Calculated properties

formula  space group  system  method  ⁷⁵As nuclear quadrupole coupling constant [MHz]  ηQ  spin density integrated over the atom's Voronoi cell [electrons]  spin-up minus spin-down s occupation in the atom's PAW sphere [electrons]  atomic p spin population ρp (PAW sphere) [electrons]  Nd↑ − Nd↓ in the atom's PAW sphere [electrons]
zinc-blende GaAs  F-43m, #216  vacancy–B complex (VGa–BGa), charge -2, spin 1/2, about Cs symmetry, nucleus: As with 1 B at 2.16 Å and 3 Ga at 2.49 Å, 3.48 Å from the atom with the most spin  HSE06  31.8  0.31  0.038  0.003  0.021  0.001